1. Mo₅B₂Si in Fmmm, No. 69, substitutional phosphorus on the boron site, sublattice concentration 1/8: DFT (LDA) density of states within about 0.4 eV of the Fermi level 0.628 states/eV per atom
2. NaZnSb in P4/nmm, No. 129, (100) surface, 6.6 Å thick layer: DFT-PBEsol density of states within about 0.2 eV of the Fermi level 0.135 states/eV per atom
3. LiCrSSe in R3m, No. 160: WC calculated widest gap near the Fermi level 0.909 eV, calculated gap between filled and empty levels 0.909 eV
4. FeNiB2 in Pmn21, (100) surface, 6.1 Å film: RPBE (remark: doubtful) density of states within about 0.2 eV of the Fermi level 0.528 states/eV per atom
5. ZrO2 in Pnma, (001) surface, 14.5 Å film: rigid-ion Morse (force field) surface energy 0.9 J/m² [expt.: ZrO2 (monoclinic, P21/c): mean surface energy 3.4 J/m² (surface enthalpy, anhydrous surface, averaged over facets, calorimetry on nanoparticles)]
6. FeSb₂, (010)-oriented slab, about 13 Å thick, with tin in place of the outermost antimony: DFT-r2SCAN net magnetic moment 0.4 μB per atom
7. PdNiGe₂ in Pmn2₁, No. 31, (100) surface, 5.3 Å thick layer: RPBE work function 4.2 eV
8. SnGe₂ in P3m1, No. 156, substitutional aluminum on the germanium site (next to 4 Sn), sublattice concentration 1/16: LDA+SOC density of states within about 0.4 eV of the Fermi level 0.141 states/eV per atom
9. ZrWC2 in P-6m2: PET-OMat-S (machine-learned potential) formation energy -0.4 eV per atom
10. Ge₂SiP₃ in Cm, No. 8, 2D sheet, 2-layer-thick film: PBE+D3(BJ) cleavage energy 0.5 J/m²
11. PtAl in P4/mmm, No. 123, (110) surface, 13.5 Å thick layer: DFT (LDA) work function 4.9 eV
12. L21 Ni₂MnIn, (110) surface, 4.3 Å thick layer: DFT-PBEsol density of states within about 0.2 eV of the Fermi level 0.672 states/eV per atom, spin polarisation near the Fermi level -12.79 %, largest spin moment on one atom 3.948 μB
13. Ta₃VO₁₀ in Amm2, No. 38, substitutional molybdenum on the tantalum site (site 3 of 3), sublattice concentration 1/9: DFT-r2SCAN lattice constant a 6.991 Å, lattice constant b 7.210 Å, lattice constant c 9.194 Å, mean distance from the doped site to its 5 nearest neighbours 1.867 Å, change in volume per atom 1.898 %
14. Na₆SbBi in P6̄m2, No. 187: DFT-PBEsol volume 30 Å³ per atom
15. Sr₂NF in R3̄m, No. 166: PBE+D3(BJ) (remark: doubtful) hole mass (harmonic mean over directions) 2.845 m_e
16. Si6C5Ge in R3, neutral C vacancy (site 3 of 3), 24-atom cell: DFT-PBEsol (remark: doubtful: the moment doesn't fit the electron count, so bands are partly filled on this k-mesh) net spin moment of the cell 1.059 μB, largest spin moment on one atom 0.076 μB
17. alpha-NaAlO₂ in R3̄m, No. 166: HSEsol calculated widest gap near the Fermi level 6.683 eV, calculated gap between filled and empty levels 6.683 eV
18. V₃CN₂ in P3̄m1, No. 164, (101̄0) surface, 10.1 Å thick layer: PET-OMat-S (machine-learned potential) surface energy 2.1 J/m²
19. Al₅P₂As₃ in Cm, No. 8, neutral arsenic vacancy (site 1 of 3), 30-atom supercell: DFT-PBEsol mean outward shift of the defect site's first shell of neighbours -0.293 Å, largest shift of a host atom 0.381 Å
20. TeSe11 in C2: PET-OMat-S+D3(BJ) (machine-learned potential) volume 26 Å³ per atom
21. ScTaAlGaSi₂ in C2, No. 5: SCAN density of states within about 0.4 eV of the Fermi level 0.596 states/eV per atom
22. SnGeO₄ in I4₁/a, No. 88, (001) surface, 5.4 Å thick layer: HSE06@PBE ionization potential 9.1 eV
23. H₂Cd₂O₂BrCl in P3m1, No. 156, substitutional sulfur on the bromine site, x_S = 11.1%: DFT-HSE06 calculated widest gap near the Fermi level 2.135 eV, calculated gap between filled and empty levels 0.000 eV, net spin moment of the cell 1 μB, largest spin moment on one atom 0.485 μB
24. Ge₃N₄ in I4̄3d, No. 220, substitutional carbon on the nitrogen site, sublattice concentration 1/16: DFT-PBEsol lattice constant a 6.837 Å, mean distance from the doped site to its 3 nearest neighbours 1.902 Å, change in volume per atom 1.044 %